DFT results

At the r2SCAN+rVV10 level, PbNbSe2 (space group P-6m2) shows an average volume per atom of 24 Å³/atom.